Computed values

Compound & System & Method & Remark & Result \\
\hline
the aqueous cleavage of the Si-Ge bond of SiH2(OH)-Ge(SiH3)3 (a cluster model of SiGe) by HF2⁻ & 3 further explicit waters, etchant at 1 mol/L, associative path & ωB97M-V/SMD//B3LYP-D4 & this method missed its lab check; no saddle was found, so a constrained structure stands in for it & ΔG‡(TS1) vs. separated reactants (Si–F formation, 25 °C) 35.4 kJ/mol \\
cleavage of the V–O bond by H$_3$PO$_4$ in water for the VO(OH)$_2$-OVO(OH)$_2$ cluster model of V$_2$O$_5$ & pathway with the entering group first bound to the metal, at 1 M etchant with 3 more explicit waters & ωB97M-V/C-PCM//B3LYP-D4 & this method missed its lab check; in ωB97M-V/SMD it lies below a neighboring minimum, so is no barrier from that side; includes the metal's uptake of water; the metal may hold too few waters; forms with a further bridge, which can be much lower, were left out & ΔG‡(TS1) vs. separated reactants (V–O formation, 25 °C) 32.4 kJ/mol \\
aqueous oxidation of the Si-As bond of SiH2(OH)-AsH2 (a cluster model of arsenic-doped silicon) by H2O2 with HCl & 3 extra explicit H2O, preassociated etchant at 1 mol/L, multistep oxidation & PBE0-D3(BJ)/SMD//B3LYP-D4 & this method missed its lab check; no saddle was found, so a constrained structure stands in for it & ΔG‡(TS1) vs. separated reactants (Si–O formation, 25 °C) 49.7 kJ/mol \\
B-O bond cleavage in the borosilicate glass cluster model BF$_2$-OSi(OH)$_3$ by HF together with HCl in aqueous solution & 3 additional explicit water molecules, 1 M preassociated etchant, associative pathway & LC-ωPBE-D3(BJ)/SMD//B3LYP-D4 & this method missed its lab check; no saddle was found, so a constrained structure stands in for it & free energy of TS1 (B–F formation with H transfer) relative to the isolated reactants at 25 °C 20.3 kJ/mol; TS3 free energy vs. free reactants (B-O bond rupture, 25 °C) 42.4 kJ/mol \\